1. Ba$_2$MgSnS$_5$ in Cmc2$_1$, #36: r2SCAN+rVV10 and r2SCAN maximum squared thickness-shear coupling factor 8.0 %, maximum e$_{31}$,f of a clamped film 0.56 C/m2, maximum energy harvesting figure of merit 2.6 GPa
2. Cu$_2$Ga$_2$TeSe$_3$ in C2, #5, electrons: HSE06 + SOC S at carrier concentration 1e+18 cm⁻³ and T = 300 K -220 uV/K, S at carrier concentration 1e+19 cm⁻³ and T = 300 K -76 uV/K, S at carrier concentration 1e+20 cm⁻³ and T = 300 K -23 uV/K
3. NaCl-type erbium antimonide: HSE S$_{undoped}$(300 K) with DOS scattering -2 uV/K, S$_{undoped}$(600 K) with DOS scattering -3 uV/K, S$_{undoped}$(900 K) with DOS scattering -4 uV/K
4. Ag$_2$Ga$_2$Se$_3$S in C2, #5: r²SCAN stiffness coefficient c$_{44}$ 25.0 GPa, stiffness coefficient c$_{55}$ 14.3 GPa, stiffness coefficient c$_{66}$ 27.4 GPa, stiffness coefficient c$_{15}$ -11.1 GPa, stiffness coefficient c$_{25}$ -1.1 GPa, stiffness coefficient c$_{35}$ -1.9 GPa
5. CaAg$_2$ZnF$_8$ in P-1, #2, T = 300 K: r²SCAN size of cubic forces relative to harmonic forces in per cent for classical thermal motion 24, four-phonon percentage of the total scattering rate of heat-carrying phonons 27, coherences' conductivity κ$_C$ as a percentage of total lattice thermal conductivity 35
6. Ca3BCNCl2 in Pnma: r²SCAN root mean square displacement (RMSD) of Cl along the crystallographic a axis at 298 K 0.107 angstrom, RMS atomic displacement (Cl, b axis, 298 K) 0.114 angstrom, Cl c-axis RMS displacement at 298 K 0.103 angstrom
7. VCoGe in F-43m, at 600 K: r²SCAN phonon thermal conductivity 16 W/(m·K), isotopically pure lattice thermal conductivity 16 W/(m·K), phonon thermal conductivity for a grain size of 100 nm 11 W/(m·K), lattice heat diffusivity 5.3 mm²/s, constant-volume heat capacity 2.95 MJ/(m³ K), specific-heat-weighted anharmonic phonon linewidth in percent of frequency 0.72
8. SnHgTl$_2$Te$_4$ in I$\bar{4}$2m, No. 121: r2SCAN + SOC (remark: The undoped crystal's own electrons and holes change the coefficient by 10 μV/K or more up to 10¹⁸ per cm³ at 300 K, up to 10¹⁹ at 600 K and up to 10²⁰ at 900 K, and the second set's often at heavier doping and lower temperature too. Those values, of which some even have their sign reversed, hang on the gap, and on giving electrons and holes the same relaxation time. r2SCAN usually makes a gap too narrow. HSE06 gives these bands a gap of 0.38 eV) S$_{undoped}$(300 K) with DOS scattering -250 uV/K, S$_{undoped}$(600 K) with DOS scattering -159 uV/K, S$_{undoped}$(900 K) with DOS scattering -123 uV/K